Calculated properties

Task: estimate the PBEsol result for PbZnSTe (R3m) (remark: doubtful).
Answer: hole effective mass (harmonic mean over directions) 0.353 m_0

Q: What does PBEsol give for Zn2SSe (P3m1) (-1% biaxial strain in the (0001) plane)?
A: The hole effective mass (harmonic mean over directions) is 0.339 m_0, the strain energy Es is 2.351 meV per atom and the ⟨σ∥⟩ (tension positive) is -1.499 GPa.

Q: What does PBE give for cubic K2TeBr6 (Fm-3m)?
A: The hole effective mass (harmonic mean over directions) is 1.724 m_0.

Task: estimate the PBE+D3(BJ) result for LiCdPO₄ (I-4).
Answer: hole effective mass (harmonic mean over directions) 3.887 m_0